- C12H21NO3S (P21): r²SCAN+rVV10 electron density of states mass 7.2 m_e, effective density of conduction states at 300 K 4.9e+20 per cm³, distance to the next conduction band 0.00 eV, hole mass 5.5 m_e, hole density of states mass 4.6 m_e, effective density of valence states at 300 K 2.5e+20 per cm³